| Compound | Case | Method | Remark | Result |
|---|---|---|---|---|
| t-Hf0.5Zr0.5O2 (112) slab in vacuum (P42/nmc, 8 cation layers) | 1 O replaced (2 Cl for each) per 37 Å² surface cell per side, layer-by-layer Hf/Zr ordering, indices of the 3.6 × 3.6 × 5.2 Å bulk cell | r2SCAN+rVV10 | the same calculation in HSE06 missed its lab check; it may have no barrier to the lower form; only metastable; the k-mesh can miss a band edge | ionisation energy (from the bulk band edge, face with the higher vacuum level) 9.32 eV; ionisation energy (from the bulk band edge, face with the lower vacuum level) 9.21 eV |
| isolated slab with 5 metal-atom layers built from bulk antipolar Pbca HfO2 in the (211) orientation | O exchanged for NH on both surfaces at 4 per 89 Å² each, indexed to lattice parameters 10.0, 5.2 and 5.0 Å | r2SCAN+rVV10 | the same calculation in HSE06 missed its lab check; sensitive to the arrangement of H; the k-mesh can miss a band edge | ionisation energy (from the bulk band edge, mean of both faces) 6.64 eV |